Calculated properties

hybrid DFT (HSE06) predicts that the complex formed by substitutional nitrogen and substitutional magnesium in C (Fd-3m) (charge 0, spin 1/2, about Cs symmetry, nucleus: C with 3 C at 1.48 to 1.49 Å and 1 Mg at 1.87 Å, with the most spin) has a smallest-magnitude principal value of the ¹³C hyperfine tensor of 12.5 MHz, an intermediate-magnitude principal value of the ¹³C hyperfine tensor of 12.6 MHz, a largest-magnitude principal value of the ¹³C hyperfine tensor of 191 MHz and a core contribution to A_iso(¹³C) of -70.4 MHz.